[DFT-PBEsol] Ga3Ru2Y (P6/mmm, No. 191): bulk modulus = 144 GPa